orthorhombic Rb16Fe15VF48 [Fmmm, orthorhombic]; r2SCAN+U; mean atomic volume 14.6 Å³ per atom
triclinic ordered MgW0.5Mo0.5O3 [P1, triclinic]; r2SCAN+U; mean atomic volume 11.0 Å³ per atom
rhombohedral Mg2IrCu3 [R-3m, rhombohedral]; r²SCAN; mean atomic volume 14.5 Å³ per atom
rhombohedral KScTe2 [R-3m, rhombohedral]; r2SCAN+rVV10; mean atomic volume 31.9 Å³ per atom